Relaxed structures from a DFT study of HF adsorbed on Rh(111) precovered with 11.9 F per nm²

They can include metastable forms and reference structures, such as a clean host or a free molecule. Learned potentials proposed many of the starting structures, and made any amorphous part.

A slab (F13HRh64), relaxed in rev-vdW-DF2 with the first 32 atoms held:
78
Lattice="10.7803 0 0 -5.3901 9.336 0 0 0 22.5" pbc="T T F"
Rh 0 1.556 6
Rh 2.695 1.556 6
Rh 5.39 1.556 6
Rh 8.085 1.556 6
Rh -1.347 3.89 6
Rh 1.347 3.89 6
Rh 4.043 3.89 6
Rh 6.738 3.89 6
Rh -2.695 6.224 6
Rh 0 6.224 6
Rh 2.695 6.224 6
Rh 5.39 6.224 6
Rh -4.043 8.558 6
Rh -1.348 8.558 6
Rh 1.348 8.558 6
Rh 4.043 8.558 6
Rh 1.347 0.778 8.2
Rh 4.043 0.778 8.2
Rh 6.738 0.778 8.2
Rh 9.433 0.778 8.2
Rh 0 3.112 8.2
Rh 2.695 3.112 8.2
Rh 5.39 3.112 8.2
Rh 8.085 3.112 8.2
Rh -1.347 5.446 8.2
Rh 1.347 5.446 8.2
Rh 4.043 5.446 8.2
Rh 6.738 5.446 8.2
Rh -2.695 7.78 8.2
Rh 0 7.78 8.2
Rh 2.695 7.78 8.2
Rh 5.39 7.78 8.2
Rh 2.689 4.676 10.328
Rh 1.34 7.023 10.346
Rh 2.66 0 10.403
Rh 5.353 0.025 10.41
Rh 8.069 0.008 10.356
Rh -1.341 2.338 10.37
Rh 1.326 2.315 10.386
Rh 6.725 2.347 10.423
Rh 4.013 2.351 10.405
Rh 0.011 4.664 10.365
Rh 5.374 4.678 10.396
Rh 8.072 4.677 10.422
Rh -1.358 7.005 10.429
Rh 4.016 6.996 10.385
Rh 6.71 7.005 10.418
Rh 5.363 9.325 10.372
Rh 8.11 1.543 12.502
Rh 2.674 1.574 12.504
Rh -1.284 3.903 12.511
Rh 1.345 3.89 12.495
Rh 4.048 3.908 12.519
Rh 0.064 6.226 12.512
Rh 2.655 6.256 12.502
Rh 4.009 8.53 12.528
Rh 1.351 8.574 12.52
Rh -0.072 1.591 12.573
Rh 5.462 1.56 12.557
Rh 6.806 3.854 12.608
Rh -2.595 6.181 12.603
Rh 5.383 6.227 12.573
Rh -4.061 8.526 12.558
Rh -1.319 8.508 12.568
F 4.133 0.728 14.055
F 1.272 0.755 14.072
F 2.502 3.231 14.106
F 4.368 5.232 14.136
F 9.24 1.481 14.193
F 6.059 2.679 14.211
F 7.298 5.097 14.175
F 1.369 5.997 14.16
F -1.828 7.353 14.215
F 6.106 7.446 14.177
F -0.914 4.106 14.383
F 1.415 8.749 14.537
F 3.672 8.221 14.64
H 2.656 8.465 14.768

A slab (F13HRh64), relaxed in rev-vdW-DF2 with the first 32 atoms held:
78
Lattice="10.7803 0 0 -5.3901 9.336 0 0 0 22.5" pbc="T T F"
Rh 0 1.556 6
Rh 2.695 1.556 6
Rh 5.39 1.556 6
Rh 8.085 1.556 6
Rh -1.347 3.89 6
Rh 1.347 3.89 6
Rh 4.043 3.89 6
Rh 6.738 3.89 6
Rh -2.695 6.224 6
Rh 0 6.224 6
Rh 2.695 6.224 6
Rh 5.39 6.224 6
Rh -4.043 8.558 6
Rh -1.348 8.558 6
Rh 1.348 8.558 6
Rh 4.043 8.558 6
Rh 1.347 0.778 8.2
Rh 4.043 0.778 8.2
Rh 6.738 0.778 8.2
Rh 9.433 0.778 8.2
Rh 0 3.112 8.2
Rh 2.695 3.112 8.2
Rh 5.39 3.112 8.2
Rh 8.085 3.112 8.2
Rh -1.347 5.446 8.2
Rh 1.347 5.446 8.2
Rh 4.043 5.446 8.2
Rh 6.738 5.446 8.2
Rh -2.695 7.78 8.2
Rh 0 7.78 8.2
Rh 2.695 7.78 8.2
Rh 5.39 7.78 8.2
Rh 10.776 0.005 10.342
Rh -1.333 2.333 10.403
Rh 1.345 2.328 10.421
Rh 4.015 2.339 10.375
Rh 6.735 2.336 10.413
Rh -2.693 4.689 10.395
Rh 0.013 4.662 10.389
Rh 2.69 4.676 10.399
Rh 5.394 4.684 10.402
Rh -4.046 7.025 10.359
Rh -1.348 6.991 10.383
Rh 1.352 6.992 10.401
Rh 4.043 7.008 10.419
Rh -2.713 9.335 10.362
Rh -0.013 9.312 10.378
Rh 2.699 9.334 10.408
Rh 5.373 1.535 12.497
Rh -0.006 1.601 12.547
Rh -1.338 3.903 12.538
Rh 1.353 3.897 12.546
Rh 4.046 3.899 12.527
Rh -2.651 6.24 12.527
Rh 5.371 6.198 12.527
Rh -1.323 8.525 12.507
Rh 1.332 8.546 12.534
Rh 3.997 8.548 12.54
Rh -4.049 8.568 12.501
Rh 2.736 1.596 12.551
Rh 8.013 1.57 12.558
Rh 6.731 3.841 12.558
Rh 0.014 6.214 12.557
Rh 2.683 6.221 12.556
F 9.365 0.84 14.07
F 1.358 0.861 14.068
F 4.157 1.125 14.128
F 6.734 5.384 14.059
F -2.332 7.666 14.137
F 5.303 7.726 14.069
F 7.112 2.554 14.196
F 1.357 3.732 14.435
F 4.23 3.897 14.413
F 2.776 6.313 14.44
F 1.242 8.707 14.425
F -1.364 4.106 14.551
F -0.138 6.066 14.641
H -0.673 5.143 14.768

A slab (F13HRh64), relaxed in rev-vdW-DF2 with the first 32 atoms held:
78
Lattice="10.7803 0 0 -5.3901 9.336 0 0 0 22.5" pbc="T T F"
Rh 0 1.556 6
Rh 2.695 1.556 6
Rh 5.39 1.556 6
Rh 8.085 1.556 6
Rh -1.347 3.89 6
Rh 1.347 3.89 6
Rh 4.043 3.89 6
Rh 6.738 3.89 6
Rh -2.695 6.224 6
Rh 0 6.224 6
Rh 2.695 6.224 6
Rh 5.39 6.224 6
Rh -4.043 8.558 6
Rh -1.348 8.558 6
Rh 1.348 8.558 6
Rh 4.043 8.558 6
Rh 1.347 0.778 8.2
Rh 4.043 0.778 8.2
Rh 6.738 0.778 8.2
Rh 9.433 0.778 8.2
Rh 0 3.112 8.2
Rh 2.695 3.112 8.2
Rh 5.39 3.112 8.2
Rh 8.085 3.112 8.2
Rh -1.347 5.446 8.2
Rh 1.347 5.446 8.2
Rh 4.043 5.446 8.2
Rh 6.738 5.446 8.2
Rh -2.695 7.78 8.2
Rh 0 7.78 8.2
Rh 2.695 7.78 8.2
Rh 5.39 7.78 8.2
Rh 10.772 0.001 10.341
Rh -1.343 2.329 10.406
Rh 1.343 2.327 10.415
Rh 4.032 2.322 10.4
Rh 6.736 2.34 10.414
Rh -2.684 4.695 10.372
Rh 0.019 4.668 10.387
Rh 2.688 4.67 10.398
Rh 5.372 4.692 10.375
Rh -4.051 7.021 10.36
Rh -1.335 7.012 10.381
Rh 1.355 6.999 10.402
Rh 4.043 7.007 10.425
Rh -2.713 9.328 10.361
Rh -0.014 9.324 10.404
Rh 2.7 9.324 10.406
Rh -0.016 1.602 12.537
Rh 2.711 1.584 12.524
Rh -1.345 3.909 12.536
Rh 1.351 3.894 12.542
Rh 4.04 3.886 12.526
Rh 6.755 3.923 12.497
Rh -2.658 6.222 12.49
Rh -1.337 8.503 12.547
Rh 1.341 8.54 12.533
Rh 4.003 8.54 12.55
Rh -4.055 8.558 12.499
Rh 5.434 1.592 12.558
Rh 8.044 1.624 12.56
Rh 0.016 6.213 12.558
Rh 2.686 6.214 12.558
Rh 5.377 6.172 12.553
F 4.098 0.812 14.052
F 9.359 0.847 14.073
F 1.355 0.855 14.061
F 6.504 5.174 14.131
F -2.408 7.502 14.142
F 5.303 7.723 14.076
F 6.742 1.986 14.19
F 1.319 3.713 14.43
F 4.139 3.725 14.411
F 2.795 6.263 14.443
F 1.25 8.583 14.423
F -1.427 4.095 14.544
F -0.141 6.039 14.655
H -0.69 5.149 14.78

A slab (F13HRh64), relaxed in rev-vdW-DF2 with the first 32 atoms held:
78
Lattice="10.7803 0 0 -5.3901 9.336 0 0 0 22.5" pbc="T T F"
Rh 0 1.556 6
Rh 2.695 1.556 6
Rh 5.39 1.556 6
Rh 8.085 1.556 6
Rh -1.347 3.89 6
Rh 1.347 3.89 6
Rh 4.043 3.89 6
Rh 6.738 3.89 6
Rh -2.695 6.224 6
Rh 0 6.224 6
Rh 2.695 6.224 6
Rh 5.39 6.224 6
Rh -4.043 8.558 6
Rh -1.348 8.558 6
Rh 1.348 8.558 6
Rh 4.043 8.558 6
Rh 1.347 0.778 8.2
Rh 4.043 0.778 8.2
Rh 6.738 0.778 8.2
Rh 9.433 0.778 8.2
Rh 0 3.112 8.2
Rh 2.695 3.112 8.2
Rh 5.39 3.112 8.2
Rh 8.085 3.112 8.2
Rh -1.347 5.446 8.2
Rh 1.347 5.446 8.2
Rh 4.043 5.446 8.2
Rh 6.738 5.446 8.2
Rh -2.695 7.78 8.2
Rh 0 7.78 8.2
Rh 2.695 7.78 8.2
Rh 5.39 7.78 8.2
Rh 1.345 2.337 10.336
Rh 4.035 2.337 10.344
Rh -0.001 0.002 10.408
Rh 2.689 0.022 10.378
Rh 5.383 0.008 10.412
Rh 8.08 0 10.387
Rh 6.72 2.333 10.405
Rh 9.441 2.316 10.381
Rh -2.696 4.675 10.415
Rh 0.017 4.679 10.373
Rh 2.692 4.664 10.409
Rh 5.374 4.67 10.397
Rh -4.049 7.03 10.403
Rh -1.353 7.031 10.406
Rh 1.352 7.01 10.398
Rh 4.037 7.003 10.395
Rh -0.035 1.53 12.54
Rh 2.684 1.572 12.486
Rh 8.085 1.554 12.522
Rh -1.337 3.884 12.492
Rh 1.326 3.925 12.53
Rh 4.039 3.919 12.532
Rh 0.006 6.232 12.53
Rh 2.695 6.218 12.54
Rh 5.38 6.228 12.526
Rh 5.411 1.526 12.55
Rh 6.795 3.896 12.555
Rh -2.676 6.183 12.552
Rh 1.366 8.546 12.553
Rh 4.021 8.546 12.557
Rh -4.095 8.566 12.557
Rh -1.308 8.565 12.552
F 2.695 3.026 14.068
F 5.445 3.184 14.058
F -0.107 3.261 14.09
F -2.713 7.716 14.053
F 4.471 0.53 14.167
F 0.947 0.571 14.157
F 7.837 4.825 14.167
F 8.084 1.779 14.414
F 2.668 5.997 14.425
F -0.183 6.195 14.418
F 5.473 6.223 14.416
F 1.545 8.572 14.602
F 3.839 8.582 14.589
H 2.674 8.576 14.757

A slab (F13HRh64), relaxed in rev-vdW-DF2 with the first 32 atoms held:
78
Lattice="10.7803 0 0 -5.3901 9.336 0 0 0 22.5" pbc="T T F"
Rh 0 1.556 6
Rh 2.695 1.556 6
Rh 5.39 1.556 6
Rh 8.085 1.556 6
Rh -1.347 3.89 6
Rh 1.347 3.89 6
Rh 4.043 3.89 6
Rh 6.738 3.89 6
Rh -2.695 6.224 6
Rh 0 6.224 6
Rh 2.695 6.224 6
Rh 5.39 6.224 6
Rh -4.043 8.558 6
Rh -1.348 8.558 6
Rh 1.348 8.558 6
Rh 4.043 8.558 6
Rh 1.347 0.778 8.2
Rh 4.043 0.778 8.2
Rh 6.738 0.778 8.2
Rh 9.433 0.778 8.2
Rh 0 3.112 8.2
Rh 2.695 3.112 8.2
Rh 5.39 3.112 8.2
Rh 8.085 3.112 8.2
Rh -1.347 5.446 8.2
Rh 1.347 5.446 8.2
Rh 4.043 5.446 8.2
Rh 6.738 5.446 8.2
Rh -2.695 7.78 8.2
Rh 0 7.78 8.2
Rh 2.695 7.78 8.2
Rh 5.39 7.78 8.2
Rh 1.345 2.339 10.339
Rh 4.037 2.336 10.342
Rh 0.003 0.009 10.416
Rh 2.694 0.023 10.378
Rh 8.087 -0.001 10.387
Rh -1.334 2.331 10.405
Rh 6.725 2.319 10.381
Rh -2.697 4.676 10.416
Rh 0.012 4.672 10.395
Rh 2.692 4.663 10.413
Rh 5.37 4.675 10.377
Rh -4.04 7.03 10.404
Rh -1.345 7.031 10.404
Rh 1.352 7.003 10.398
Rh 4.036 7.009 10.395
Rh -0.003 9.334 10.399
Rh 5.415 1.527 12.525
Rh 2.694 1.573 12.486
Rh 8.078 1.555 12.519
Rh -1.405 3.902 12.549
Rh 1.346 3.922 12.534
Rh 4.065 3.919 12.534
Rh 6.731 3.881 12.507
Rh 0.012 6.232 12.529
Rh 2.699 6.218 12.541
Rh 5.385 6.231 12.525
Rh -4.08 8.558 12.55
Rh -0.031 1.526 12.556
Rh -2.706 6.186 12.551
Rh 1.367 8.547 12.553
Rh 4.023 8.547 12.557
Rh -1.295 8.578 12.556
F 2.685 3.028 14.069
F -0.069 3.176 14.061
F 5.469 3.341 14.101
F -2.692 7.717 14.055
F 0.955 0.545 14.157
F 4.482 0.577 14.164
F -2.487 4.806 14.165
F 8.049 1.777 14.413
F 2.704 6.001 14.426
F -0.107 6.227 14.418
F 5.554 6.218 14.414
F 1.547 8.577 14.608
F 3.843 8.582 14.583
H 2.662 8.579 14.758
